compound; symmetry; case; method; result
YGaAl2; P4/mmm, #123; neutral vacant aluminum site (Vac_Al), periodic cell with 32 atoms; r2SCAN; "mean outward shift of the defect site's first shell of neighbours -0.005 Å; largest shift of a host atom 0.095 Å"
orthorhombic BeSiN2; Pna21; (010) surface, 14.4 Å film; HSE12s; calculated band gap 4.95 eV
Nb4B2SnS; P-6m2; (11-20) surface, 6.6 Å film; r2SCAN; surface energy 2.51 J/m²
Zr4ZnIn(110) slab; C2/m, #12; slab thickness = 14.5 Å; r2SCAN; work function 3.73 eV